First-principles data

rutile SnO2 (P4_2/mnm, No. 136), osmium substituting for tin, charge +3, spin 1/2, about D2h symmetry, nucleus: Os with 6 O at 1.85 to 1.89 Å, part of the defect and with the most spin; HSE (remark: transition-metal guests' couplings missed their lab check; the orbital term is left out, and may be large; the isotropic part lacks core polarization; in a test radical the isotropic part was over 25% off the all-electron value); axial ¹⁸⁹Os hyperfine coupling b (A∥ = a + 2b): -75.4 MHz